Simulation summary

| Compound | Space group | Theory | Result |
|---|---|---|---|
| rhombohedral K₃Ce₃GeS₈ | No. 166 | r2SCAN+rVV10 | number of 3p electrons per potassium atom in filled states 6.0; centre of gravity of the occupied K 3p states with respect to the Fermi energy -13.83 eV; number of 5d electrons per cerium atom in filled states 2.0; number of 4f electrons per cerium atom in filled states 1.0; centre of gravity of the occupied Ce 4f states with respect to the Fermi energy -1.17 eV; number of 4s electrons per germanium atom in filled states 1.9 |
| monoclinic La₄Bi₂SbN₂ | No. 12 | r2SCAN+rVV10 | number of 5d electrons per lanthanum atom in filled states 1.8; centre of gravity of the occupied La 5d states with respect to the Fermi energy -2.50 eV; number of 4f electrons per lanthanum atom in filled states 0.2; centre of gravity of the occupied La 4f states with respect to the Fermi energy -1.70 eV; number of 6s electrons per bismuth atom in filled states 1.7; centre of gravity of the occupied Bi 6s states with respect to the Fermi energy -10.26 eV |
| orthorhombic MgAg₂Ga₃ | No. 26 | DFT (r2SCAN) | number of 4d electrons per silver atom in filled states 9.8; centre of gravity of the occupied Ag 4d states with respect to the Fermi energy -5.50 eV; number of 4s electrons per gallium atom in filled states 1.4; centre of gravity of the occupied Ga 4s states with respect to the Fermi energy -6.03 eV; number of 4p electrons per gallium atom in filled states 2.4; centre of gravity of the occupied Ga 4p states with respect to the Fermi energy -3.67 eV |
| orthorhombic SrCoNb₂N₄ | No. 63 | DFT (r2SCAN) | number of 3d electrons per cobalt atom in filled states 7.5; centre of gravity of the occupied Co 3d states with respect to the Fermi energy -3.05 eV; number of 4d electrons per niobium atom in filled states 3.2; centre of gravity of the occupied Nb 4d states with respect to the Fermi energy -4.49 eV; number of 2p electrons per nitrogen atom in filled states 4.2; centre of gravity of the occupied N 2p states with respect to the Fermi energy -4.75 eV |